{"compound": "FeIr3Sn4 intermetallic", "space_group": "R3", "system": "+1.6% biaxial strain in the (0001) plane", "method": "MACE-MPA-0 (machine-learned potential)", "remark": "not the ground state", "energy relative to the unstrained cell [meV/atom]": 0.769, "mean in-plane stress, positive in tension [GPa]": 0.466}
{"compound": "MoTeSe", "system": "two-dimensional structure", "method": "GGA-PBEsol", "formation energy [eV/atom]": -0.49}